{"compound": "rhombohedral GeIn2Te4", "space_group": "R3m", "method": "r2SCAN+rVV10", "a [angstrom]": 4.207, "cell length c [angstrom]": 40.98}
{"compound": "Ga3Al3PSb5", "space_group": "P3m1", "method": "DFT-LDA", "a [angstrom]": 4.240, "cell length c [angstrom]": 20.74}